Simulation summary

According to r2SCAN, interstitial Ni in amorphous SiOCN containing 11% H (charge +2, mean over cells' lowest sites) (remark: this method missed its lab check; the glass is a bond-switching model) has a minimum interatomic distance to Ni of 2.04 angstrom.
According to r2SCAN, a-SiOₓ with x = 1.75 and one extra Ni atom (charge +3, mean over cells' lowest sites) (remark: this method missed its lab check; the glass is a bond-switching model; charge or spin leaves the guest in some cells; an electronic state is unsure) has a minimum interatomic distance to Ni of 1.95 angstrom.